TaNb$_2$VO$_{10}$ (space group Pm, monoclinic) | GGA-PBE | volume per atom 16.9 Å³/atom
HgMgS2 (space group P3m1) | rSCAN | volume per atom 24.4 Å³/atom